Calculated properties

We ran r²SCAN+rVV10 on the reaction Sr(NH2)2* → Sr vacancy + Sr(NH2)2(g) at a top Sr atom (originally bonded to 7 F) on SrF2(111) (surface area of 1.29 nm² per cell) (remark: not checked against measurements) and found that its energy to desorb the etch product is 6.12 eV.

We ran r²SCAN+rVV10 on the reaction O-BCl2* + H2 → O-BHCl* + HCl (co-reactant's ligand exchange; following O-H* + BCl3 → O-BCl2* + HCl; the grafted B is bonded to one O of the surface) on low-cristobalite SiO2(101) carrying 4.9 single (Q³) SiOH groups per 100 Å² (in-plane supercell area of 1.63 nm²) and found that its ZPVE correction to ΔE‡ referenced to the adsorbed reactants is 0.10 eV, its vibrational zero-point contribution to the saddle-point energy relative to the reactants at infinite separation is 0.14 eV, its zero-point energy correction to the adsorption energy before reaction is 0.03 eV and its ZPE contribution to ΔE_rxn (separated products relative to separated reactants) is 0.12 eV.

We ran r²SCAN on Al_Mo at the coincidence interface of tetragonal MoSi2(110) with 3C-SiC(111) terminated by Si (0.71 nm² of interface per solute atom, surface cell ratio 4:9, relative rotation 0.1°, residual SiC strain -2% / -2.3%) (remark: not checked against measurements; an idealized interface, with no sites tried inside the SiC) and found that its lowest segregation energy, referenced to a substitutional site in bulk MoSi2 (negative values favour segregation) is -2.31 eV.

When the reaction SiH4* + F* → SiH3* + HF* on Si-terminated NbSi2(10-12) precovered with 16.3 F per nm² (1.53 nm² cell) is calculated with r²SCAN+rVV10//rev-vdW-DF2 (remark: the same calculation in rev-vdW-DF2 missed its lab check on clean surfaces' barriers; the surface itself rearranges; the layer rearranges into a higher form than its reference, and a lower one may exist; the layer has a lower arrangement that the search missed; may include a further rebuilding of the surface; only an estimate, as no saddle converged), the reverse reaction barrier with respect to separately adsorbed products is 1.53 eV.

When substitutional Zr on the Hf site next to substitutional Zr on the Hf site (ZrHf–ZrHf) in monoclinic HfO2 (spin state with total moment 0 μB for defect charge 0 and 1 μB for defect charge -1) is calculated with HSE (remark: the host also self-traps holes; such values missed their lab check), the PL FWHM (0 K, hole capture, initial charge -1) is 0.53 eV.

We ran r²SCAN on substitutional Al on the Ga site next to substitutional Si on the Ga site (AlGa–SiGa) in GaN (net charge +1 e) (remark: such values missed their lab check) and found that its N 1s initial-state CLS (binding-energy scale, perfect-crystal reference) of one atom at a distance of 1.0 Å from the defect centre is 0.62 eV, its N 1s initial-state CLS (binding-energy scale, perfect-crystal reference) of one atom at a distance of 2.0 Å from the defect centre is 0.75 eV, its average change in nitrogen 1s binding energy from its perfect-crystal value for 2 atoms 2.5 Å from the defect center (initial-state approximation) is 0.15 eV, its average change in nitrogen 1s binding energy from its perfect-crystal value for 2 atoms 2.9 Å from the defect center (initial-state approximation) is 0.78 eV and its N 1s initial-state CLS (binding-energy scale, perfect-crystal reference) of one atom at a distance of 3.3 Å from the defect centre is 0.17 eV.

When the reaction Al* + 3 HCl(g) + en(g) → Al vacancy holding 3 H + AlCl3(en)(g) (en = ethylenediamine) at a top Al atom (originally bonded to 3 O) on clean (0001)-oriented α-Al2O3 slab (surface area of 1.37 nm² per cell) is calculated with RPBE//r²SCAN+rVV10 (remark: not checked against measurements), the energy of the overall reaction per atom removed is -2.63 eV.

When a wurtzite AlN(0001) film sandwiched between two Pt(111) electrodes under short-circuit boundary conditions (8 cation planes thick, fcc Pt strained to fit the film, abrupt single-domain model, with 1 N removed and 1 O added for each outermost cation at its top interface, at the bottom electrode) is calculated with RPBE on r²SCAN+rVV10 geometries (remark: the same calculation in r2SCAN+rVV10 missed its lab check; an electrode reconstructed; includes any change in the interface's bonding), the n-type Schottky barrier for P away from the electrode relative to P toward it is -0.07 eV.

When LuAlSi [Cmcm, #63] is calculated with RPBE (remark: not checked against measurements), the ballistic conductance per unit area across the (111) plane is 0.452 ×10¹⁵ S/m² and the mean ballistic G/A, averaged over all planes is 0.400 ×10¹⁵ S/m².

When substitutional La on the C site (LaC) in 4H-SiC (La_C(h) in 4H, charge state +2, 1 unpaired e⁻, off-center relaxation, phonon scattering by free carriers omitted, orientationally averaged) is calculated with PBEsol (partly with r²SCAN force constants) + T-matrix and Boltzmann transport (remark: the same calculation in r2SCAN missed its lab check on dopants that give free carriers; the defect's scattering is probably a little low; leaves out scattering by the defect's spin or reorientation; rough, as it's largely extrapolated to long waves; from a small supercell, whose images affect the defect strongly; sensitive to a small gap between the defect's levels), the 300 K lattice thermal conductivity at a defect density of 1E21 cm-3 is 28.3 W/m·K.

When substitutional Ca on the Mo site (CaMo) in Mo3Si [Pm-3n, #223] is calculated with r²SCAN (remark: not checked against measurements), the solution energy of Ca relative to bulk Ca and bulk Mo is 2.90 eV.

When Ti on Si's site near the interface of SiO2 on the polar faces of 4H-SiC (1.3 Å into the 4H-SiC from interface 2, the C face, (000-1), of 4H-SiC against SiO2, at a site bonded to 4 C) is calculated with HSE (remark: one site in one model; includes a wider rearrangement of the stack; its depth differs with its charge; includes rebonding), the configuration coordinate displacement ΔQ for the 0/-2 transition is 16.0 amu^½ Å.